DFT results

In3Ga2AlN6 (P3m1) by DFT (PBEsol) (remark: doubtful: the gap is so narrow that the bands may be inverted) -> average electron effective mass 0.06 m_0
ordered AlAs0.8Sb0.2 (Cm, monoclinic) by DFT (PBEsol) (remark: doubtful) -> average electron effective mass 0.32 m_0
ordered In0.5Al0.5S0.75Se0.25 (Pm, monoclinic), +1.5% (010) biaxial strain by DFT (LDA) -> average electron effective mass 0.34 m_0
Li12TeMoN8 (P-4m2, tetragonal) by DFT (PBEsol) (remark: doubtful) -> average electron effective mass 0.80 m_0
ordered Ga0.5Al0.5As (P3m1, trigonal), external pressure of 1.5 GPa by MS2 -> average electron effective mass 0.13 m_0
InBN2 (P3m1) by DFT (r2SCAN) -> average electron effective mass 0.20 m_0
Sn3S4Se2 (P3m1, trigonal) by DFT (LDA) -> average electron effective mass 0.30 m_0
ordered W0.75Mo0.25S0.5Se1.5 (P3m1, trigonal), -1.6% (0001) biaxial strain by DFT (LDA) -> average electron effective mass 0.58 m_0
ordered Sc0.5In0.5N (P3m1, trigonal) by DFT (LDA) -> average electron effective mass 0.22 m_0
lanthanum tantalate (LaTaO4) (P4/mmm, tetragonal), using the LuTaO4 cell parameters by LDA (VWN) -> average electron effective mass 0.70 m_0
MgB2Br8 (P-3m1, trigonal) by PBE+D3(BJ) -> average electron effective mass 0.58 m_0
ordered In0.5Ga0.5S0.25Se0.75 (R3m, rhombohedral) by LAK -> average electron effective mass 0.17 m_0